First-principles data

1. non-crystalline In–Ga–Zn oxide with [In]:[Ga]:[Zn] = 2:1:3, In atom (bonded to 5 O at 2.08 to 2.21 Å), defect-free, quenched sample 7: LAK on r2SCAN geometries (remark: such values missed their lab check, which had only other elements; a learned potential made the glass) quadrupole coupling C_Q of ¹¹⁵In 214 MHz
2. amorphous-phase In2O3, In atom (bonded to 6 O; 3.74 Å from the defect) at an O vacancy (charge +2; the missing O was bonded to 3 In; nearest metals In at 2.1 Å, In at 2.2 Å, In at 2.4 Å, In at 2.8 Å and In at 3.3 Å): r2SCAN meta-GGA (remark: such values missed their lab check, which had only other elements; a learned potential made the glass; the sign means little, as η is near 1) quadrupole coupling C_Q of ¹¹⁵In 138 MHz, field-gradient asymmetry η 0.94